Calculated properties

ThCr2Si2-type SrCo2P2; r²SCAN (remark: the magnetic order is undecided); maximum atomic magnetic moment μ_max: 0.59 μB; saturation magnetization: 0.16 T; abs((N_↑ − N_↓)/(N_↑ + N_↓)) at E_F: 29 %; energy gain of the FM state over the most stable alternative spin configuration: 2 meV per magnetic atom
BaRh4O8 (C2/m); r²SCAN; maximum atomic magnetic moment μ_max: 0.26 μB; saturation magnetization: 0.00 T; energy gain of the FM state over the most stable alternative spin configuration: -5 meV per magnetic atom
triuranium disilicide (U3Si2) (P4/mbm); r²SCAN; maximum atomic magnetic moment μ_max: 2.13 μB; saturation magnetization: 0.00 T; abs((N_↑ − N_↓)/(N_↑ + N_↓)) at E_F: 0.0 %; energy gain of the FM state over the most stable alternative spin configuration: -21 meV per magnetic atom
TiCrAs (I4/mmm); r²SCAN; maximum atomic magnetic moment μ_max: 2.70 μB; saturation magnetization: 0.00 T; abs((N_↑ − N_↓)/(N_↑ + N_↓)) at E_F: 0.0 %; energy gain of the FM state over the most stable alternative spin configuration: -229.6 meV per magnetic atom
TbMnMoO6 (C2/m); r2SCAN+U (remark: 4f moments left out); maximum atomic magnetic moment μ_max: 2.98 μB; saturation magnetization: 0.00 T; abs((N_↑ − N_↓)/(N_↑ + N_↓)) at E_F: 0.0 %; energy gain of the FM state over the most stable alternative spin configuration: -16 meV per magnetic atom
Fe4F13 (Cm); r2SCAN+U; maximum atomic magnetic moment μ_max: 4.07 μB; saturation magnetization: 0.05 T; energy gain of the FM state over the most stable alternative spin configuration: -157 meV per magnetic atom
SnMo2F8 (Cm); r2SCAN+U; maximum atomic magnetic moment μ_max: 1.74 μB; saturation magnetization: 0.00 T; energy gain of the FM state over the most stable alternative spin configuration: -14 meV per magnetic atom
K2IrO4 (I4/mmm); r²SCAN (remark: the magnetic order is undecided); maximum atomic magnetic moment μ_max: 0.76 μB; saturation magnetization: 0.27 T; abs((N_↑ − N_↓)/(N_↑ + N_↓)) at E_F: 76 %; energy gain of the FM state over the most stable alternative spin configuration: 0.0 meV per magnetic atom
LiMn2CuAs2 (P4/nmm); r²SCAN; maximum atomic magnetic moment μ_max: 3.63 μB; saturation magnetization: 0.00 T; abs((N_↑ − N_↓)/(N_↑ + N_↓)) at E_F: 0.0 %; energy gain of the FM state over the most stable alternative spin configuration: -283 meV per magnetic atom
TlPdSb2O8 (Immm); r²SCAN; maximum atomic magnetic moment μ_max: 0.52 μB; saturation magnetization: 0.00 T; energy gain of the FM state over the most stable alternative spin configuration: -77 meV per magnetic atom
EuGe (P21/c); PBE; maximum atomic magnetic moment μ_max: 6.79 μB; saturation magnetization: 1.57 T; abs((N_↑ − N_↓)/(N_↑ + N_↓)) at E_F: 96 %; energy gain of the FM state over the most stable alternative spin configuration: 9 meV per magnetic atom
KCuF3 (P4/mbm); r²SCAN; maximum atomic magnetic moment μ_max: 0.73 μB; saturation magnetization: 0.00 T; energy gain of the FM state over the most stable alternative spin configuration: -52 meV per magnetic atom [experiment: ordered moment = 0.46 μB (tetragonal polytype, P4/mbm, for Cu)]